Formula, Symmetry, Functional, Result
Mo2AlC, P-6m2, r²SCAN, atomic volume 13.1 Å3/atom
PdTi4Te8, P-3m1, r²SCAN, shear modulus G 25 GPa; elastic modulus 64 GPa